We ran r²SCAN on HSE06 geometries on germanium replacing aluminum neighboring sulfur replacing nitrogen in aluminium nitride (charge +1, spin 1/2, about Cs symmetry, nucleus: Ge with 3 N at 1.90 to 1.91 Å and 1 S at 2.34 Å, part of the defect and with the most spin) (remark: this charge is never the stable one; the isotropic part lacks core polarization) and found that its a_iso(⁷³Ge) is -312 MHz and its uniaxial part (A∥ − A_iso)/2 of the Ge-73 hyperfine tensor is -17.3 MHz.
We ran r2SCAN on an In atom (bonded to 5 O; 2.79 Å from the defect) at two interstitial H from a split H2 (charge 0; as one H on metal and a hydroxyl; the metals nearest to either H are In at 1.7 Å, Zn at 2.4 Å, Zn at 2.4 Å, In at 2.8 Å and Zn at 3.4 Å) in reduced-density amorphous InGaZnO4 (ρ = 4.75 g cm⁻³) (remark: such values missed their lab check, which had only other elements; a learned potential made the glass; the structure isn't a minimum in HSE06) and found that its ¹¹⁵In nuclear quadrupole coupling constant (C_Q) is -240 MHz and its quadrupolar asymmetry parameter ηQ is 0.64.
When the gas-phase ligand exchange SnCl2 + CH3CH(CH3)OH → Sn(CH3CH(CH3)O)Cl + HCl is calculated with collision-limit rate theory on ωB97M-V//ωB97X-D3(BJ) (remark: this method missed its lab check on rates; no saddle was found, and the real rate may be far lower), the common logarithm of an upper bound on the high-pressure-limit reaction probability per collision at 100 °C is -8.0, the common logarithm of an upper bound on the high-pressure-limit reaction probability per collision at 200 °C is -6.6, the common logarithm of an upper bound on the high-pressure-limit reaction probability per collision at 300 °C is -5.8 and the common logarithm of an upper bound on the high-pressure-limit reaction probability per collision at 400 °C is -5.2.
When Cr migration by the vacancy mechanism in RuAl in Pm-3m (on Ru's site, paired with a vacancy of Ru, rich limits set by the pure elements or spontaneous vacancies, ignoring other compounds) is calculated with optB86b-vdW on r²SCAN geometries (remark: the same calculation in r2SCAN missed its lab check; an upper bound; diffusion in real samples may be far faster), the Ea for diffusion, equilibrium cv, Ru-rich is 3.78 eV and the Ea for diffusion, equilibrium cv, Al-rich is 2.53 eV.
We ran r²SCAN+rVV10//rev-vdW-DF2 on the step H2O* → OH* + H* on hfac-precovered Rh(111) (1.3 hfac/nm²) (1.57 nm² cell, hfac: hexafluoroacetylacetonate) (remark: the same calculation in rev-vdW-DF2 missed its lab check on clean surfaces' barriers; the slab's lower magnetic state isn't used; the clean surface's cell may differ in width) and found that its ΔETS relative to the clean surface (gas-phase reference for both) is -0.19 eV.
We ran PBEsol on the RP-type layered perovskite Sr4Zr3O10 ((001)-oriented single-domain P21/c film, misfit strain um = +2%, parent RP axes ordered a ≤ b, 0 K, fixed-strain boundary conditions) (remark: not checked against measurements; the Ruddlesden-Popper cell can't hold tilts that may lower it) and found that its static relative permittivity εr (lowest principal value) is 20.5, its middle eigenvalue of ε_static is 39.3 and its maximum static dielectric eigenvalue ε_max is 64.1.
When cleavage through a sheet of Zr on Mo sites in the (100) plane of molybdenum in Im-3m (Zr coverage 2.52 atoms nm⁻² or 1 per 4 primitive 1×1 cells, no net cell charge, cleavage through a 1.58 Å interlayer gap) is calculated with r²SCAN+rVV10 on r²SCAN geometries (remark: not checked against measurements; r2SCAN probably overstates the clean faces' magnetism), the change in rigid work of separation per Zr atom relative to the pure crystal is -1.24 eV, the ideal cleavage strength (rigid separation, estimated at the opening where the r2SCAN stress peaks) is 41.4 GPa and the peak traction change Δσ_max/σ_max,0 relative to the pure crystal (estimated at the r²SCAN peak opening) is -7.2 %.
When the transition state of the gas-phase reaction HfCpCl3 + cyclo[OSiH2OSiH2OSiH2] → Hf(OSiH2OSiH2OSiH2(cyclo[CHCHCHCHCH]))Cl3 (singlet path; second reactant: a molecular model of a siloxane ring of three Si; surface modeled: silica) is calculated with ωB97X-D3(BJ) (remark: another of the model's groups binds in the highest saddle, which may lie too low), the order of the breaking hafnium-carbon bond from Mayer analysis is 0.75, the order of the breaking silicon-oxygen bond from Mayer analysis is 0.73 and the Mayer bond index for the forming Hf-O bond is 0.48.